Computed values

rubidium iron sulfide (Rb3Fe2S4) (space group Pnma, #62), calculated at 300 K by r²SCAN+rVV10 → heat-carrier mean free path (median) 19 nm, median group velocity of heat-carrying phonons 1.9 km/s, median lifetime of heat-carrying phonons 8.9 ps